{"formula": "a-InGaZnO4 (cooling rate 270 K/ps)", "case": "O atom (neighbours Ga at 1.85 Å (which has 4 O), Zn at 2.23 Å (5 O), In at 2.23 Å (3 O), In at 2.25 Å (5 O); 4.51 Å from the defect) at an O vacancy holding one H (charge 0; as H on metal; the missing O was bonded to 1 In and 3 Zn; nearest metals Zn at 1.9 Å, Zn at 2.1 Å, Zn at 2.3 Å, In at 2.5 Å and Ga at 3.7 Å)", "xc": "LAK on r²SCAN geometries", "remark": "a learned potential made the glass; the structure isn't a minimum in HSE06; this form is never the stable one in HSE06", "net s spin on the atom (in its PAW sphere) [electrons]": 0.011, "net p spin on the atom (in its PAW sphere) [electrons]": 0.076}
{"formula": "rhombohedral LaAlO3", "case": "N(O)–V(O) complex, in its lowest form at each charge", "xc": "DFT-HSE06", "remark": "rough, as the host's stress is far from linear; not checked against measurements", "relaxation volume (charge 0) [Å³]": 1.3}
{"formula": "HF attack on a Hf(OH)3-OHf(OH)3 cluster representing HfO2 with Hf–O bond rupture in aqueous medium", "case": "6 further explicit waters, etchant at 1 mol/L, a path on which the metal first binds the new group", "xc": "ωB97M-V/C-PCM//B3LYP-D4", "remark": "this method missed its lab check; the metal has fewer neighbors than in many solids, so may react far more easily than its film; the metal may hold too few waters; ωB97M-V's barriers on metals are below measured ones; forms with a further bridge, which can be much lower, were left out", "Gibbs energy barrier at 25 °C (largest rise from the reactants or any minimum reached first) [kJ/mol]": 42.1, "log10 of the Eyring rate per bond in s⁻¹ (25 °C, 1 mol/L of etchant)": 5.4}
{"formula": "In-Zn-O in the amorphous phase (In:Zn at. ratio 2:1)", "case": "O atom (bonded to 3 In and 1 Zn; 3.86 Å from the defect) at interstitial H (charge +1; as a hydroxyl; nearest metals Zn at 2.3 Å, In at 2.6 Å, In at 2.7 Å, In at 2.7 Å and In at 2.8 Å)", "xc": "DFT-r2SCAN", "remark": "such values missed their lab check; a learned potential made the glass; the structure isn't a minimum in HSE06; the sign means little, as η is near 1", "quadrupole coupling C_Q of ¹⁷O [MHz]": -1.14, "field-gradient asymmetry η": 0.98}
{"formula": "hydroxyl-covered (0001) face of alpha-Al2O3 bearing 15.3 bridged OH groups per square nanometre", "case": "C atom (in a molecule with no bond to the surface; bonded to 3 H and C; one of 6 alike) of intact adsorbed Ir(acac)3, coverage 0.73 per nm²", "xc": "PBEsol ΔSCF on r²SCAN+rVV10 geometries", "remark": "its lab check passed, but had no case like this", "core-level C 1s binding energy (from the vacuum level of the adsorbate-free surface, calibrated to one measured line) [eV]": 289.46}
{"formula": "HfZrO4", "sg": "Pc, #7", "case": "Ga(Hf)–Sr(Hf) complex, polar orthorhombic phase, Hf and Zr in alternate (001) planes, charge -3, atom: O with 1 Ga at 1.89 Å, 1 Zr at 2.00 Å and 1 Sr at 2.35 Å, 1.9 Å from the defect", "xc": "r²SCAN ΔSCF", "remark": "such values missed their lab check", "core-level O 1s binding-energy shift (relative to the same site in the perfect crystal) [eV]": -0.80, "core-level O 1s binding-energy shift (relative to the mean over O's sites in the perfect crystal) [eV]": -1.02, "initial-state part of the O 1s shift (relative to the same site in the perfect crystal) [eV]": -0.75, "final-state (screening) part of the O 1s shift (relative to the same site in the perfect crystal) [eV]": -0.05}
{"formula": "reaction RuF5* + AlH2* → RuF4* + AlH2F* on the Al/Ru-terminated RuAl(110) surface", "xc": "harmonic transition-state theory on optB88-vdW//rev-vdW-DF2", "remark": "the same calculation in rev-vdW-DF2 missed its lab check on barriers; the saddle has no imaginary mode on a rigid slab", "log10 of the backward rate constant in s⁻¹ (300 °C, per site at unit coverages)": -9.2}
{"formula": "Ru(chd)(CO)3/O3 thermal ALD process for Ru on Ru(10-11)", "case": "doses: 10 Pa for 2 s then 100 Pa for 10 s, with 5 s purges, chd: 1,3-cyclohexadiene", "xc": "a mean-field microkinetic model on optB88-vdW//rev-vdW-DF2 (worse than guessing on published processes)", "remark": "this model missed its lab check; the precursor already loosens a ligand as it lands; the model has no sink for the precursor's carbon, so any that stays limits growth; no sign that the precursor is stable; saturation is unsure, as dense layers rebuild the surface", "highest temperature of the ALD window (scanned from 50 to 400 °C) [°C]": 75}